| Compound | Space group | Case | Method | Energy of cleavage [J m-2] |
|---|---|---|---|---|
| SnGeSSe3 | No. 8 | atomically thin sheet, 1 layer | PET-OMAD-S+D3(BJ) (machine-learned potential) | 0.59 |
| Hf2ZrS4Se2 | C2/m | sheet, 2 layers | PBE+D3(BJ) | 0.42 |
| Sb2Te3 | No. 166 | atomically thin sheet, 3 layers | PBE+D3(BJ) | 0.49 |
| ZrMo2O8 | P-3m1 | sheet, 3 layers | PET-MAD-S 1.6+D3(BJ) (machine-learned potential) | 0.50 |
| orthorhombic GeS | Pnma | sheet, 2 layers | rev-vdW-DF2 | 0.52 |
| H4MgCdO4 | C2/m | sheet, 1 layer | PET-MAD-S 1.6+D3(BJ) (machine-learned potential) | 0.58 |
| Sb2Se3 | No. 62 | atomically thin sheet, 4 layers | PET-OMat-S+D3(BJ) (machine-learned potential) | 0.53 |
| In2GaSe2S | No. 8 | atomically thin sheet, 2 layers | PBE+D3(BJ) | 0.30 |